With hybrid DFT (HSE06), we obtain for Si on La's site next to Y on La's site in hexagonal La2O3 [P-3m1] (charge 0, spin 1/2, about Cs symmetry, nucleus: La with 7 O at 2.37 to 2.83 Å, 5.2 Å from the atom with the most spin) (remark: this charge is never the stable one) a spin density integrated over the atom's Voronoi cell of 0.052 electrons, a p-orbital spin population in the atom's PAW sphere of 0.002 electrons, a d contribution to the site's PAW-sphere spin magnetisation of 0.021 electrons and a f-orbital spin population in the atom's PAW sphere of 0.006 electrons.

With DFT (r2SCAN), we obtain for Al on Sn's site next to Ga on Sn's site in rutile SnO2 [P42/mnm] (in its lowest form at each charge) (remark: the pair may not be bound; not checked against measurements) a (-1/-2) defect level above the top of the valence band of 0.70 eV, a rate of change with pressure of E_T − E_V for the (-1/-2) level of 4 meV/GPa and a rate of change with pressure of E_C − E_T for the (-1/-2) level of 49 meV/GPa.

Calculations on the Ti–N complex (Ti_{Hf}–N_{i}) in monoclinic HfO2 [P2_1/c] (M_tot = 1 μ_B at q = 0, M_tot = 0 μ_B at q = -1) with DFT (r2SCAN) (remark: one charge is never the lowest (negative U); the host also self-traps holes; such energies were too low in their lab check) yield a vertical emission energy for recombination of a valence band hole with the defect in charge state -1 of 0.50 eV and a vertical photoionization energy for hole emission from charge state 0 of 3.26 eV.

Calculations on a Ti substitutional on Os (TiOs) in OsAl [Pm-3m] with DFT (r2SCAN) yield a partial charge on titanium from Bader analysis of 1.26 e, a local magnetic moment on Ti of 0 μ_B, a V_rel of 4.4 Å³, a shortest Ti-Al interatomic distance of 2.71 Å and a shortest Ti-Os interatomic distance of 2.91 Å.

Calculations on the reaction Zr(CH3)I3* → ZrI3* + CH3* on Al-terminated D0₂₃-ZrAl3(110) with r²SCAN+rVV10//rev-vdW-DF2 (remark: this method puts whole depositions too far uphill) yield a reaction energy at infinite separation of the adsorbed species of 0.39 eV.

Calculations on the complex formed by a vanadium substitutional on Si and the C vacancy in 4H-SiC (hexagonal-site C plus hexagonal-site Si, spin moment 2 μB at q = +1, 1 μB at q = 0) with DD-r²SCAN + one-dimensional multiphonon theory with HSE06 coupling (remark: the spin is unsure; the carrier changes its orbital on the way; such values missed their lab check badly, and real capture can be far faster) yield a direct MPE hole capture cross section at room temperature (initial charge 0) of 5e-20 cm².

Calculations on an intermediate of the gas-phase ligand exchange W((CH3)3CN)2(N(CH3)2)2 + BH3 → WH((CH3)3CN)2(N(CH3)2) + BH2N(CH3)2 (spin multiplicity 1, containing both the breaking and the forming bonds) with PW6B95-D3(BJ)//ωB97X-D3(BJ) (remark: not checked against measurements) yield a ΔH_298 with respect to the isolated reactants of -159.9 kJ/mol.

Calculations on a single Sb adatom at an A step (with a square microfacet) of Ir(111) with r²SCAN+rVV10 (remark: this method missed its lab check on barriers) yield an upper-terrace surface diffusion activation energy, hop mechanism of 0.352 eV, a barrier to adatom hopping along the ascending step edge, on the lower terrace side of 0.745 eV, an E_hop for descent over the step (from the upper edge) of 0.235 eV and an ESB for a descending hop (descent transition state relative to terrace transition state) of -0.130 eV.

Calculations on the reaction (CH3)2NNH2* → N(CH3)2* + NH2* on Mo(110) precovered with 5.3 Br per nm² (1.12 nm² cell) with harmonic transition-state theory on RPBE//rev-vdW-DF2 (remark: the layer rearranges into a higher form than its reference, and a lower one may exist; any barrier to entering the layer is left out; may be too fast, as any rise to the separated fragments isn't counted) yield a log10(s_r) at 300 °C, with s_r the reactive sticking coefficient without blocking by the layer of -12.7.

With binary-encounter-Bethe (BEB) theory on G0W0 levels//ωB97X-D3(BJ), we obtain for gaseous La(NH2)3 (name: triamidolanthanum) (remark: not checked against measurements) a total ionisation cross section σ_ion for 10 eV electrons of 0.740 Å², a total ionisation cross section σ_ion for 12 eV electrons of 2.03 Å², a total ionisation cross section σ_ion for 15 eV electrons of 4.15 Å², a total ionisation cross section σ_ion for 20 eV electrons of 7.44 Å², a total ionisation cross section σ_ion for 30 eV electrons of 11.6 Å² and a total ionisation cross section σ_ion for 50 eV electrons of 15.1 Å².

Calculations on Zn on Ga's site next to a vacancy of Ga in zinc-blende GaAs [F-43m] (net spin 1 μB at charge -1 and 0 μB at charge -2) with DFT (r2SCAN) (remark: the same atoms are lower as another defect; the spin is unsure; the pair isn't bound at some charges) yield a ΔQ (-1/-2) of 8.55 amu^½ Å and a ΔR_max between charge states -1 and -2 of 0.75 Å.

With ωB97M-V/SMD//B3LYP-D4, we obtain for the transition state in the aqueous cleavage of the Ge-H bond of GeH2(GeH3)-H (a cluster model of germanium) by HF with H3O⁺ (3 further explicit waters, etchant at 1 mol/L, its parts already together, direct path with no adduct; at this point: Ge-F forms, Ge-H breaks and 3 H transfers) a WBI of the Ge–H bond to the leaving group of 0.43, an IAO-derived charge of the germanium center of 0.51 e, a partial charge on the leaving hydrogen from intrinsic atomic orbital analysis of -0.17 e and a Wiberg index of the developing Ge···F bond of 0.24.

Calculations on interstitial H in amorphous In2O3 (in cells of 150 atoms) (number of atoms: 150, sample index: 3, Fermi level: CBM, reference: ½H2) with HISS (remark: a learned potential made the glass; not checked against measurements) yield a lowest defect formation energy over all sites, charge state +1 of -1.33 eV, a minimum E_form over sites (q = -1, non-hydride structures omitted at q = -1) of 1.07 eV and a lowest formation energy over all sites for a hydroxyl next to two trapped electrons at charge -1 of 1.22 eV.

Calculations on Hf diffusion by exchange with a vacancy in Ti2N [P4_2/mnm] (substitutional on the Ti site, paired with V_Ti) with DFT (r2SCAN) yield a local magnetic moment on Hf in the transition state of 0 μ_B, a relaxation volume ΔV_rel at the transition state of 2.9 Å³ and a nearest hafnium-nitrogen distance at the transition state of 2.10 Å.

With RPBE//r²SCAN+rVV10, we obtain for the reaction Hf* + 4 F* + PMe3(g) → Hf vacancy + HfF4(PMe3)(g) at a top Hf atom (originally bonded to 6 F; already out on the surface, 6.3 Å from its lattice site) on surface-fluorinated monoclinic HfO2(-111) (F coverage: 18.3 atoms/nm²) (with surface reconstruction, 1.31 nm² surface cell) (remark: not checked against measurements; the surface has many rebuilt forms, and lower ones may exist; the surface is metastable, as it has a lower form) a total reaction energy per atom removed of 0.33 eV.

Calculations on the ligand transfer F* + AlCl(CH3)2 → Cl* + AlF(CH3)2, which hands Cl to a top Ni atom (originally bonded to 5 F) on NiF2(110) slab (1.20 nm² supercell) with r²SCAN+rVV10 yield a zero-point energy contribution to the adsorption energy prior to reaction of 0.06 eV.